MACE-MPA-0+D3(BJ) (machine-learned potential) gives In2Al2PBi3 (space group Pmm2, no. 25) a lowest optical phonon at the zone centre (negative if imaginary) of 32.53 cm⁻¹.

DFT (r2SCAN) predicts that Mg3SbBi (space group P3m1) (+1.6% biaxial strain in the (0001) plane) has a lowest optical phonon at the zone centre (negative if imaginary) of 64.52 cm⁻¹.

MACE-MPA-0 (machine-learned potential) predicts that the iron zinc oxide FeZnO2 (space group P-6m2, no. 187) (remark: not the ground state) has a lowest optical phonon at the zone centre (negative if imaginary) of 125.3 cm⁻¹.

CHGNet 0.3.0 (machine-learned potential) gives the Ti-Mn-Fe compound Ti2MnFe (space group P4/mmm, no. 123) (+0.75% biaxial strain in the (001) plane) a lowest optical phonon at the zone centre (negative if imaginary) of 135.8 cm⁻¹.

WC predicts that ordered In0.5Ga0.5Sb (space group P3m1, no. 156) (-2% biaxial strain in the (0001) plane) has a lowest optical phonon at the zone centre (negative if imaginary) of 28.38 cm⁻¹.

Stillinger-Weber (force field) predicts that a two-dimensional structure of WSSe (-2% biaxial strain in its plane) has a lowest optical phonon at the zone centre (negative if imaginary) of 202.1 cm⁻¹.

DFT (PBEsol) predicts that the gallium aluminum antimonide GaAl2Sb3 (space group Imm2, no. 44) (+2.25% uniaxial strain along [010]) has a lowest optical phonon at the zone centre (negative if imaginary) of 58.54 cm⁻¹.

MACE-MPA-0 (machine-learned potential) gives Fe3Zn4 (space group C2/m) (remark: doubtful: it relaxed to a cell whose proportions differ from the given one's by over 8%) a lowest optical phonon at the zone centre (negative if imaginary) of 98.52 cm⁻¹.

EAM (force field) predicts that the Co-Ag-Cu compound CoAgCu3 (space group I4mm, no. 107) has a lowest optical phonon at the zone centre (negative if imaginary) of 74.58 cm⁻¹.

In the lab, CO2 (solid, Pa-3) shows a refractive index of 1.41 (at 589 nm). DFT (PBEsol) predicts that CO2 (space group I-42d, no. 122) has a lowest optical phonon at the zone centre (negative if imaginary) of 341.8 cm⁻¹, a mean electronic relative permittivity of 3.227, a long-wavelength refractive index (mean over directions) of 1.796 and a birefringence (extraordinary less ordinary index) of -0.008.

optB88-vdW predicts that the tungsten oxide WO2 (space group P6_3/mmc, no. 194) has a lowest optical phonon at the zone centre (negative if imaginary) of -51.23 cm⁻¹.

DFT (PBEsol) predicts that the Pt-In compound PtIn4 (space group Im-3m, no. 229) has a lowest optical phonon at the zone centre (negative if imaginary) of -37.15 cm⁻¹.

MACE-MPA-0 (machine-learned potential) predicts that the potassium copper manganese sulfide KCu3MnS4 (space group P-43m, no. 215) has a lowest optical phonon at the zone centre (negative if imaginary) of 31.18 cm⁻¹.

DFT (r2SCAN) gives Ta4GeC3 (space group P-43m) a lowest optical phonon at the zone centre (negative if imaginary) of 97.70 cm⁻¹.

DFT (PBE) gives the cesium copper bromide CsCu2Br3 (space group Cmcm, no. 63) (on the lattice of CsCu2I3) a lowest optical phonon at the zone centre (negative if imaginary) of -34.93 cm⁻¹.

PET-OMat-S+D3(BJ) (machine-learned potential) predicts that a two-dimensional structure of ordered HfS1.5Se0.5 has a lowest optical phonon at the zone centre (negative if imaginary) of 48.11 cm⁻¹.

DFT (r2SCAN) predicts that the lead calcium hafnium oxide PbCaHf2O6 (space group P4/mmm, no. 123) has a lowest optical phonon at the zone centre (negative if imaginary) of -197.8 cm⁻¹.

Stillinger-Weber (force field) predicts that zinc-blende ZnS (space group F-43m, no. 216) (+1.6% uniaxial strain along [001]) has a lowest optical phonon at the zone centre (negative if imaginary) of 470.0 cm⁻¹.

DFT (PBEsol) predicts that the strontium aluminum germanide SrAlGe (space group P-6m2, no. 187) (remark: doubtful: the smearing may have much effect on the result) has a lowest optical phonon at the zone centre (negative if imaginary) of 56.43 cm⁻¹.

DFT (PBE) gives WC-type MoP (-2.4% biaxial strain in the (0001) plane) a lowest optical phonon at the zone centre (negative if imaginary) of 406.3 cm⁻¹.

SevenNet-l3i5 (machine-learned potential) gives the zirconium tin sulfide ZrSnS4 (space group Pc, no. 7) a lowest optical phonon at the zone centre (negative if imaginary) of 49.35 cm⁻¹.

PET-MAD-S 1.6 (machine-learned potential) predicts that ordered KMgP0.5Sb0.5 (space group P3m1, no. 156) has a lowest optical phonon at the zone centre (negative if imaginary) of 34.85 cm⁻¹.

MACE-MPA-0 (machine-learned potential) gives fluorite-type BaF2 (-1% biaxial strain in the (110) plane) a lowest optical phonon at the zone centre (negative if imaginary) of 162.0 cm⁻¹.

r2SCAN+D3(BJ)-ATM predicts that Al4B4N4As3P (space group P-6m2, no. 187) (+3% biaxial strain in the (0001) plane) has a lowest optical phonon at the zone centre (negative if imaginary) of -32.02 cm⁻¹.

MACE-MPA-0 (machine-learned potential) gives MgLaLuO4 (space group I4mm) a lowest optical phonon at the zone centre (negative if imaginary) of -124.9 cm⁻¹.

PET-MAD-S 1.6 (machine-learned potential) predicts that SiZr5N6 (space group C2/m, no. 12) has a lowest optical phonon at the zone centre (negative if imaginary) of -241.1 cm⁻¹.

DFT (PBEsol) predicts that ordered InSb0.25P0.75 (space group P-43m, no. 215) has a lowest optical phonon at the zone centre (negative if imaginary) of 52.04 cm⁻¹.

PET-OMat-S (machine-learned potential) predicts that Ti3Hf2C2N3 (space group R3m, no. 160) has a lowest optical phonon at the zone centre (negative if imaginary) of 103.2 cm⁻¹.

PET-MAD-S 1.6 (machine-learned potential) predicts that cubic V3Si (+1% biaxial strain in the (111) plane, other dimensions held) has a lowest optical phonon at the zone centre (negative if imaginary) of 167.3 cm⁻¹.

SevenNet-0 (machine-learned potential) gives ordered Sr0.5Ca0.5Co2As2 (space group C2/m, no. 12) a lowest optical phonon at the zone centre (negative if imaginary) of 48.64 cm⁻¹.

DFT (PBEsol) predicts that Na4BaS2I2 (space group P4/mmm, no. 123) has a lowest optical phonon at the zone centre (negative if imaginary) of 13.80 cm⁻¹, a mean electronic relative permittivity of 3.552 and a long-wavelength refractive index (mean over directions) of 1.885.

PET-MAD-S 1.6 (machine-learned potential) predicts that AlTiCN (space group R3m, no. 160) has a lowest optical phonon at the zone centre (negative if imaginary) of 203.2 cm⁻¹.